Computed values

DFT-PBEsol predicts that a neutral Pt vacancy (site 4 of 4) in Y2Pt9Ag (P4/mmm) (24-atom cell) has an electronic DOS in a window of about ±0.4 eV centered on the Fermi energy of 0.762 states/eV per atom.
r²SCAN+D3(BJ) predicts that Pd9PtAl4 (#1) (two widely spaced dopants) has an electronic DOS in a window of about ±0.4 eV centered on the Fermi energy of 0.343 states/eV per atom.
hybrid DFT (HSE06) gives a neutral Mn vacancy defect (Vac_Mn) in NbMnAs (#189) (27-atom supercell) (remark: not the ground state) an electronic DOS in a window of about ±0.4 eV centered on the Fermi energy of 0.359 states/eV per atom, a spin polarization around the Fermi energy of 16.65 %, a total spin magnetic moment of the cell of 29.85 μ_B and a largest atomic spin magnetic moment of 3.920 μ_B.
hybrid DFT (HSE06) gives a neutral Rh vacancy defect (Vac_Rh) in Hf4RhAu (#123) (24-atom supercell) an electronic DOS in a window of about ±0.4 eV centered on the Fermi energy of 0.446 states/eV per atom.
DFT (LDA) predicts that ScS (#194) has an electronic DOS in a window of about ±0.4 eV centered on the Fermi energy of 0.426 states/eV per atom.
r²SCAN+rVV10 predicts that a Mn-for-Ta substitution (Mn_Ta) in D022 TaAl3 (on 1 of 9 sublattice sites) has an electronic DOS in a window of about ±0.4 eV centered on the Fermi energy of 0.184 states/eV per atom, a spin polarization around the Fermi energy of -0.53 %, a total spin magnetic moment of the cell of 2.435 μ_B and a largest atomic spin magnetic moment of 2.973 μ_B.
DFT (r2SCAN) gives Nb3VGa2C2 (P3m1) an electronic DOS in a window of about ±0.4 eV centered on the Fermi energy of 0.442 states/eV per atom.
DFT (r2SCAN) gives neutral C in an interstitial position (C_i) in ScCu2Zn10 (#2) (26-atom supercell) an electronic DOS in a window of about ±0.4 eV centered on the Fermi energy of 0.284 states/eV per atom.
DFT (r2SCAN) gives a Nb-for-vanadium substitution (Nb_V) in VMoPtNi (#47) (on 1 of 8 sublattice sites) an electronic DOS in a window of about ±0.4 eV centered on the Fermi energy of 0.822 states/eV per atom.
DFT (r2SCAN) gives AgSO4 (I-4) an electronic DOS in a window of about ±0.4 eV centered on the Fermi energy of 0.401 states/eV per atom.
DFT (r2SCAN) gives Ti6Zn5CoN2 (#8) (pair in the close arrangement) an electronic DOS in a window of about ±0.4 eV centered on the Fermi energy of 0.682 states/eV per atom and an E_int of the pair (< 0 for attraction) of -0.290 eV.
OFR2 gives La3Ag3In (#2) an electronic DOS in a window of about ±0.4 eV centered on the Fermi energy of 1.075 states/eV per atom.
BEEF-vdW predicts that a neutral In interstitial (In_i) in Y3IrPtAgIn3 (#143) (27-atom supercell) has an electronic DOS in a window of about ±0.4 eV centered on the Fermi energy of 0.507 states/eV per atom.
hybrid DFT (HSE06) predicts that a neutral Sc vacancy defect (Vac_Sc) (site 2 of 2) in Sc3TiN4 (#65) (32-atom supercell) has an electronic DOS in a window of about ±0.4 eV centered on the Fermi energy of 0.078 states/eV per atom.
DFT (r2SCAN) predicts that Y5Ga3Ge (#8) has an electronic DOS in a window of about ±0.4 eV centered on the Fermi energy of 0.653 states/eV per atom and an enthalpy of mixing ΔH_mix from the C2/m end members Y5Ga4 and Y5Ge4 of -7.734 meV atom⁻¹.
hybrid DFT (HSE06) predicts that a neutral Nb vacancy defect (Vac_Nb) (next to 8 Nb) in TaNb8 (#139) (27-atom supercell) has an electronic DOS in a window of about ±0.4 eV centered on the Fermi energy of 1.114 states/eV per atom.
r²SCAN-L predicts that YbPdTl (#157) has an electronic DOS in a window of about ±0.4 eV centered on the Fermi energy of 0.436 states/eV per atom.
r²SCAN+rVV10 predicts that a neutral Ag vacancy defect (Vac_Ag) in ZrNi4Ag (#216) (24-atom supercell) has an electronic DOS in a window of about ±0.4 eV centered on the Fermi energy of 0.747 states/eV per atom.
DFT (r2SCAN) predicts that CsTe2O6 (#227) has an electronic DOS in a window of about ±0.4 eV centered on the Fermi energy of 0.056 states/eV per atom.
HISS gives a neutral Ni vacancy in MgScNi4 (F-43m) (24-atom cell) an electronic DOS in a window of about ±0.4 eV centered on the Fermi energy of 0.453 states/eV per atom.
HISS gives CaNb2Ir2 (I4/mmm) an electronic DOS in a window of about ±0.4 eV centered on the Fermi energy of 0.369 states/eV per atom.
OFR2 gives Ba2ScPd4Sb3 (#21) an electronic DOS in a window of about ±0.4 eV centered on the Fermi energy of 0.566 states/eV per atom.
vdW-DF2 predicts that Ta4AuC3 (#194) has an electronic DOS in a window of about ±0.4 eV centered on the Fermi energy of 0.397 states/eV per atom.
DFT-PBEsol predicts that YPd5Al2 (#69) (remark: doubtful) has an electronic DOS in a window of about ±0.4 eV centered on the Fermi energy of 0.262 states/eV per atom.
DFT (r2SCAN) predicts that Hf6MnAsP (P-6) has an electronic DOS in a window of about ±0.4 eV centered on the Fermi energy of 0.632 states/eV per atom, a spin polarization around the Fermi energy of -1.66 % and a largest atomic spin magnetic moment of 1.887 μ_B.
DFT (r2SCAN) predicts that Mn4VFeGe2N2 (#97) (remark: doubtful) has an electronic DOS in a window of about ±0.4 eV centered on the Fermi energy of 0.602 states/eV per atom, a spin polarization around the Fermi energy of -39.28 % and a largest atomic spin magnetic moment of 3.086 μ_B.
WC predicts that Ag4Al3 (#146) has an electronic DOS in a window of about ±0.4 eV centered on the Fermi energy of 0.310 states/eV per atom.
DFT (LDA) gives Cs2NbClI5 (I4mm) an electronic DOS in a window of about ±0.4 eV centered on the Fermi energy of 0.792 states/eV per atom.
r²SCAN+rVV10+SOC predicts that Al substituting for Si (next to 9 Ir and 1 Ni) in Ir3NiSi2 (Pmc21) (1 in 8) has an electronic DOS in a window of about ±0.4 eV centered on the Fermi energy of 0.548 states/eV per atom.
hybrid DFT (HSE06) gives UPdGa (#189) an electronic DOS in a window of about ±0.4 eV centered on the Fermi energy of 0.423 states/eV per atom, a spin polarization around the Fermi energy of 2.48 % and a largest atomic spin magnetic moment of 2.078 μ_B.
DFT (r2SCAN) predicts that a neutral Ta vacancy defect (Vac_Ta) in TaSi2 (#153) (27-atom supercell) has an electronic DOS in a window of about ±0.4 eV centered on the Fermi energy of 0.274 states/eV per atom.
DFT (r2SCAN) predicts that an Au-for-Fe substitution (Au_Fe) in CuAl2-type FeGe2 (on 1 of 8 sublattice sites) has an electronic DOS in a window of about ±0.4 eV centered on the Fermi energy of 0.419 states/eV per atom, a spin polarization around the Fermi energy of -10.67 %, a total spin magnetic moment of the cell of 11.43 μ_B and a largest atomic spin magnetic moment of 2.334 μ_B.